Computed values

Compound & Symmetry & Functional & Result & measured \\
\hline
Pa$_{2}$ThCsO$_{3}$N$_{3}$(001) surface & C2/m & r2SCAN+rVV10 & surface energy 0.38 J/m2 & - \\
maslovite (PtBiTe) & - & r2SCAN+rVV10 & density 11.80 g/cm³; energy above competing phases -14 meV/atom; cohesive energy 4.09 eV/atom; states at Fermi level 0.46 per eV per atom & PtBiTe (maslovite, Pa-3): density 11.81 g/cm³ \\